Simulation summary

[r²SCAN+rVV10] Ba4Br4Ir (C2/m, no. 12): Bader volume averaged over Ba sites = 29.4 Å³, Bader volume averaged over Ir sites = 44.2 Å³, Bader volume averaged over Br sites = 39.4 Å³
[r²SCAN] AlCo2Lu2 (Immm, no. 71): formation energy = -0.3 eV/atom
[r²SCAN] Zr4W3 (P6/mmm): shortest W–W bond length = 2.65 Å, shortest Zr–Zr bond length = 2.66 Å
[r²SCAN] Ba3F10Zr (Cmcm, no. 63): electron occupation of the 5p subshell per barium atom = 5.9, occupied Ba 5p band centre relative to the VBM = -8.31 eV, electron occupation of the 4d subshell per zirconium atom = 1.5, occupied Zr 4d band centre relative to the VBM = -2.63 eV, electron occupation of the 2p subshell per fluorine atom = 5.7, occupied F 2p band centre relative to the VBM = -1.21 eV
[r²SCAN] Al8Ca3Sr (R3m, no. 160): C_abs/V of a small sphere in water (400–700 nm) = 18 μm²/μm³, C_abs/V of a small sphere in water (700–1350 nm) = 5.3 μm²/μm³
[r²SCAN+U shifted to the HSE06 gap] terbium chromate(V) (TbCrO4) (I4_122, no. 98) (remark: 4f levels left out): calculated absorption edge offset above E_g = 0.31 eV, optical absorption edge at 10 μm⁻¹ (direct transitions only) = 2.37 eV, direct absorption coefficient at 589 nm = 0.00 per μm, ideal solar cell efficiency η (thickness L = 0.5 μm, direct absorption) = 9.3 %
[r²SCAN] Sc3MgPd4 (R-3m): average interband contribution to Im(ε) in the 800–2500 nm range = 22
[HSE06] Cu2Lu2O5 (Pna2_1, no. 33): largest unsigned sphere-projected magnetic moment among copper sites = 0.72 μB, largest unsigned sphere-projected magnetic moment among oxygen sites = 0.14 μB
[r²SCAN] EuO6RaZr2 (P4/mmm, no. 123): Eu magnetic moment = 6.86 μB
[r²SCAN+rVV10] AsAuSn3 (C2/m, no. 12): imaginary part of the interband dielectric function at 0.5 eV = 52, imaginary part of the interband dielectric function at 0.75 eV = 38, imaginary part of the interband dielectric function at 1 eV = 29, imaginary part of the interband dielectric function at 1.25 eV = 30, imaginary part of the interband dielectric function at 1.5 eV = 27, imaginary part of the interband dielectric function at 2 eV = 21
[HSE06] Bi2MnS4 (C2/m): calculated minimum direct band gap = 2.16 eV, bandgap calculated with spin–orbit coupling (SOC) = 1.39 eV
[r²SCAN+rVV10] C10H9BrO5 (P-1, no. 2): effective hole mass along a direction 12° from the a axis = 5.3 m0, effective mass of holes at an angle of 3° to [01−1] = 6.5 m0, effective mass of holes at an angle of 23° to [111] = 14 m0